Task: estimate the rev-vdW-DF2 result for an ordered monolayer of the carboxylic acid C13H26O2 (R-COOH → RCOO* + H*, R = dodecyl, H* on a surface anion) on bare tetragonal SrTiO3(001), TiO2-ended (3.3 molecules per nm², 1 per cell) (remark: not checked against measurements).
Answer: grafting energy per molecule from the vapour onto the ungrafted surface (favourable when negative) -3.10 eV and reaction energy per unit area relative to the uncoated surface and gas-phase molecules (negative = favorable) -10.2 eV/nm²

Q: What does optB88-vdW on rev-vdW-DF2 geometries give for an ordered monolayer of the carboxylic acid C12H22O2 (R-COOH → RCOO* + ½ H2, R = undec-10-enyl) on bare TiN(100) (3.2 molecules per nm², 2 per cell) (remark: not checked against measurements)?
A: The grafting energy per molecule from the vapour onto the ungrafted surface (favourable when negative) is -3.48 eV.

Q: What does BEEF-vdW on rev-vdW-DF2 geometries give for an ordered monolayer of the carboxylic acid C9H18O2 (R-COOH → RCOO* + ½ H2, R = octyl) on Ir(111) (clean surface) (Γ = 5.24 molecules nm⁻², 1/cell) (remark: not checked against measurements; a thicker slab probably binds a little more strongly)?
A: The grafting energy per molecule from the vapour onto the ungrafted surface (favourable when negative) is -0.85 eV.

Q: What does BEEF-vdW on rev-vdW-DF2 geometries give for an ordered monolayer of the thiol C11H25NS (R-SH → RS* + H*, R = 11-aminoundecyl, H* on a surface anion) on bare rutile SnO2(110) (2.33 molecules per nm², 1 per cell) (remark: not checked against measurements; sensitive to the slab's thickness)?
A: The grafting energy per molecule from the vapour onto the ungrafted surface (favourable when negative) is -2.34 eV.

Q: What does r²SCAN+rVV10 on rev-vdW-DF2 geometries give for an ordered monolayer of the carboxylic acid C7H5F9O2 (R-COOH → RCOO* + H*, R = 1H,1H,2H,2H-perfluorohexyl, H* on a surface anion) on bare w-ZnO(10-10) (Γ = 1.99 molecules nm⁻², 1/cell) (remark: not checked against measurements)?
A: The grafting energy per molecule from the vapour onto the ungrafted surface (favourable when negative) is -3.27 eV.

Q: What does optB88-vdW on rev-vdW-DF2 geometries give for an ordered monolayer of the alkyne C10H18 (R-C≡CH → RCC* + ½ H2, R = octyl) on Pt(111) (clean surface) (Γ = 3.75 molecules nm⁻², 1/cell) (remark: not checked against measurements)?
A: The grafting energy per molecule from the vapour onto the ungrafted surface (favourable when negative) is -1.96 eV.

Q: What does rev-vdW-DF2 give for an ordered monolayer of the carboxylic acid C13H26O2 (R-COOH → RCOO* + H*, R = dodecyl, H* on a surface anion) on clean monoclinic ZrO<sub>2</sub>(001) (Γ = 3.73 molecules nm⁻², 1/cell) (remark: not checked against measurements; the surface may rebuild to a lower form; includes a rearrangement of the surface)?
A: The grafting energy per molecule from the vapour onto the ungrafted surface (favourable when negative) is -3.14 eV and the reaction energy per unit area relative to the uncoated surface and gas-phase molecules (negative = favorable) is -11.7 eV/nm².

Task: estimate the BEEF-vdW on rev-vdW-DF2 geometries result for an ordered monolayer of the thiol C8H18S (R-SH → RS* + ½ H2, R = octyl) on Al(111) (clean surface) (Γ = 4.15 molecules nm⁻², 2/cell) (remark: not checked against measurements; a thicker slab binds a little more weakly).
Answer: grafting energy per molecule from the vapour onto the ungrafted surface (favourable when negative) -1.52 eV

Q: What does rev-vdW-DF2 give for an ordered monolayer of the alcohol C10H5F17O (R-OH → RO* + ½ H2, R = 1H,1H,2H,2H-perfluorodecyl) on bare RuAl(110) surface (Γ = 2.66 molecules nm⁻², 1/cell) (remark: not checked against measurements; r2SCAN+rVV10's magnetism here may be an artefact)?
A: The grafting energy per molecule from the vapour onto the ungrafted surface (favourable when negative) is -1.67 eV, the reaction energy per unit area relative to the uncoated surface and gas-phase molecules (negative = favorable) is -4.5 eV/nm² and the work function Φ of the uncoated substrate is 4.94 eV.

Task: estimate the rev-vdW-DF2 result for an ordered monolayer of the aminosilane C10H17NSi (O-H* + R-SiMe2(NMe2) → O-SiMe2R* + HNMe2, R = phenyl) on Si(111), with one OH on each top Si atom (Γ = 2.23 molecules nm⁻², 2/cell) (remark: not checked against measurements).
Answer: grafting energy per molecule from the vapour onto the ungrafted surface (favourable when negative) -0.99 eV and reaction energy per unit area relative to the uncoated surface and gas-phase molecules (negative = favorable) -2.2 eV/nm²

Task: estimate the optB88-vdW on rev-vdW-DF2 geometries result for an ordered monolayer of the carboxylic acid C12H25NO2 (R-COOH → RCOO* + ½ H2, R = 11-aminoundecyl) on Ni(111) (clean surface) (Γ = 5.5 molecules nm⁻², 2/cell) (remark: not checked against measurements).
Answer: grafting energy per molecule from the vapour onto the ungrafted surface (favourable when negative) -2.33 eV

Task: estimate the r²SCAN+rVV10 on rev-vdW-DF2 geometries result for an ordered monolayer of the amine C6H7N (R-NH2 → RNH2*, R = phenyl) on Ti(0001) (clean surface) (Γ = 3.85 molecules nm⁻², 2/cell) (remark: not checked against measurements; r2SCAN+rVV10's magnetism here may be an artefact; not every molecule is bonded to the surface; a ring has leant over, and binds through its carbons; without spin, though the layer may be magnetic).
Answer: grafting energy per molecule from the vapour onto the ungrafted surface (favourable when negative) -2.77 eV

Task: estimate the rev-vdW-DF2 result for an ordered monolayer of the carboxylic acid C13H23F3O2 (R-COOH → RCOO* + ½ H2, R = 12,12,12-trifluorododecyl) on bare Rh(111) (4.02 molecules per nm², 1 per cell) (remark: not checked against measurements).
Answer: grafting energy per molecule from the vapour onto the ungrafted surface (favourable when negative) -1.86 eV, reaction energy per unit area relative to the uncoated surface and gas-phase molecules (negative = favorable) -7.5 eV/nm² and work function Φ of the uncoated substrate 5.47 eV

Task: estimate the BEEF-vdW on rev-vdW-DF2 geometries result for an ordered monolayer of the sulfonic acid C4H10O3S (R-SO3H → RSO3* + H*, R = butyl, H* on a surface anion) on bare AlN(10-10) surface (Γ = 2.59 molecules nm⁻², 2/cell) (remark: not checked against measurements).
Answer: grafting energy per molecule from the vapour onto the ungrafted surface (favourable when negative) -4.89 eV

Task: estimate the BEEF-vdW on rev-vdW-DF2 geometries result for an ordered monolayer of the sulfonic acid C18H38O3S (R-SO3H → RSO3* + ½ H2, R = octadecyl) on bare W(110) (3.54 molecules per nm², 1 per cell) (remark: not checked against measurements).
Answer: grafting energy per molecule from the vapour onto the ungrafted surface (favourable when negative) -3.21 eV and work function Φ of the uncoated substrate 5.06 eV

Task: estimate the optB88-vdW on rev-vdW-DF2 geometries result for an ordered monolayer of the carboxylic acid C8H8O2 (R-COOH → RCOO* + H*, R = benzyl, H* on a surface anion) on bare monoclinic WO3(001) (1.84 molecules per nm², 1 per cell) (remark: not checked against measurements; protons moved, so the layer isn't quite the equation's product).
Answer: grafting energy per molecule from the vapour onto the ungrafted surface (favourable when negative) -1.83 eV

Task: estimate the optB88-vdW on rev-vdW-DF2 geometries result for an ordered monolayer of the carboxylic acid C13H10O2 (R-COOH → RCOO* + ½ H2, R = biphenyl-4-yl) on Au(111) (clean surface) (Γ = 3.92 molecules nm⁻², 2/cell) (remark: not checked against measurements; without the herringbone reconstruction).
Answer: grafting energy per molecule from the vapour onto the ungrafted surface (favourable when negative) -0.60 eV

Task: estimate the rev-vdW-DF2 result for an ordered monolayer of the sulfonic acid C8H18O3S (R-SO3H → RSO3* + ½ H2, R = octyl) on Ta(110) (clean surface) (Γ = 3.72 molecules nm⁻², 2/cell) (remark: not checked against measurements).
Answer: grafting energy per molecule from the vapour onto the ungrafted surface (favourable when negative) -3.06 eV, reaction energy per unit area relative to the uncoated surface and gas-phase molecules (negative = favorable) -11.4 eV/nm² and work function Φ of the uncoated substrate 5.06 eV

Q: What does r²SCAN+rVV10 on rev-vdW-DF2 geometries give for an ordered monolayer of the thiol C18H38S (R-SH → RS* + ½ H2, R = octadecyl) on bare CoSi2(111), ending in a Si-Co-Si trilayer (Γ = 3.28 molecules nm⁻², 2/cell) (remark: not checked against measurements)?
A: The grafting energy per molecule from the vapour onto the ungrafted surface (favourable when negative) is -3.07 eV and the work function Φ of the uncoated substrate is 5.34 eV.

Q: What does BEEF-vdW on rev-vdW-DF2 geometries give for an ordered monolayer of the carboxylic acid C7H6O2 (R-COOH → RCOO* + ½ H2, R = phenyl) on Ta-terminated (0001) face of θ-TaN (Γ = 3.36 molecules nm⁻², 1/cell) (remark: not checked against measurements; the uncoated surface has a lower, rebuilt form; a carboxylate has bent over, and binds through its carbon too)?
A: The grafting energy per molecule from the vapour onto the ungrafted surface (favourable when negative) is -2.97 eV.

Task: estimate the r²SCAN+rVV10 on rev-vdW-DF2 geometries result for an ordered monolayer of the thiol C6HF5S (R-SH → RS* + ½ H2, R = pentafluorophenyl) on Cu(100) (clean surface) (Γ = 3.16 molecules nm⁻², 2/cell) (remark: not checked against measurements; without the metal adatoms that real thiolates bind).
Answer: grafting energy per molecule from the vapour onto the ungrafted surface (favourable when negative) -2.09 eV